First-principles data

Q: What does HSE03 give for a (010) slab of CuLaCaTe₃ [P2₁/m, #11] (6.4 Å slab) (remark: doubtful: it includes the strain energy of another functional's geometry)?
A: The surface formation energy is 0.64 J m-2.

Task: estimate the PET-OMat-S (machine-learned potential) result for a (010) slab of Nb₅Te [Cmmm, #65] (13.7 Å slab).
Answer: surface formation energy 2.52 J m-2

Q: What does hybrid DFT (HSE06) give for Bi substituting for Mn in thortveitite-type Mn2P2O7 [C2/m] (1 in 8) (remark: not the ground state)?
A: The calculated widest band gap in the vicinity of the Fermi level is 1.879 eV, the calculated occupied-unoccupied gap is 1.879 eV, the total spin moment per cell is 36 μ_B and the highest spin magnetic moment among all atomic sites is 4.501 μ_B.

Task: estimate the DFT (PBEsol) result for neutral Y on the In site (Y(In)) in In₂Y₄O [I4/mmm, #139] (35-atom cell, chemical potentials of the pure elements).
Answer: formation enthalpy 2.97 eV

Q: What does mBEEF give for a Re-on-Bi substitution (Re(Bi)) in dreyerite (BVO) (substitution level 1/6)?
A: The total spin moment per cell is 2 μ_B and the highest spin magnetic moment among all atomic sites is 1.720 μ_B.

Q: What does BEEF-vdW give for Ag2Al2SSe3 [C2]?
A: The median optical transition energy is 5.529 eV.

Q: What does DFT (PBEsol) give for CoNi3Ag2Sb8 [Cm]?
A: The calculated electronic band gap is 0.00 eV.

Task: estimate the HLE16 result for a Sb-on-Po substitution (Sb(Po)) in PoO₂ (polonium dioxide) [Fm3̄m, #225] (substitution level 1/16).
Answer: total spin moment per cell 1.01 μ_B and highest spin magnetic moment among all atomic sites 0.227 μ_B

Task: estimate the hybrid DFT (HSE06) result for a slab cut parallel to the (100) plane of Al₄Cu₂Co (ca. 12 Å thick, in the ordered crystal's own setting, outermost Al sites occupied by Mg).
Answer: calculated electronic band gap 0.00 eV

Q: What does MACE-MPA-0 (machine-learned potential) give for Al₃In₃ScN₇ [Cm, #8]?
A: The Debye temperature Θ_D from the average sound velocity is 478.0 K.

Q: What does DFT (r2SCAN) give for Ag₃Pt₂ScHf₂ [Amm2, #38]?
A: The density is 12.26 g/cm³, the mean NN distance is 2.770 Å, the lattice parameter a is 3.260 Å, the cell length b is 12.70 Å, the unit-cell parameter c is 7.302 Å and the average distance from Sc to its 12 nearest neighbors is 3.012 Å.

Task: estimate the DFT (r2SCAN) result for a Li-on-Ga substitution (Li(Ga)) (site 2 of 3) in SnGa₄In₃Ba₂ [C222, #21] (substitution level 1/12).
Answer: energy of substitution -0.17 eV

Task: estimate the DFT-LDA result for As substituting for Te (next to 4 Ge and 2 Sn) in Sn3Ge3Se4Te2 [Cm] (12.5% As).
Answer: calculated widest band gap in the vicinity of the Fermi level 0.235 eV and calculated occupied-unoccupied gap 0.000 eV

Q: What does DFT (r2SCAN) give for a neutral Sc-on-La antisite in LaScPd6 [P4/mmm] (32-atom cell, from the pure elements)?
A: The formation enthalpy is -0.10 eV.

Q: What does DFT (PBEsol) give for neutral B on the Si site (B(Si)) in Co₅B₂Si [Fmmm, #69] (32-atom cell, chemical potentials of the pure elements) (remark: doubtful: it relaxed to a cell whose proportions differ from the given one's by over 8%)?
A: The formation enthalpy is 0.90 eV.

Q: What does r2SCAN+D3(BJ) give for a Sr-on-Ta substitution (Sr(Ta)) (site 3 of 3) in 4H(a)-tantalum diselenide (substitution level 1/16) (remark: doubtful: the cells may differ in a second way, such as a distortion that only some of them made, so their differences needn't come from the stated change)?
A: The energy of substitution is 1.68 eV.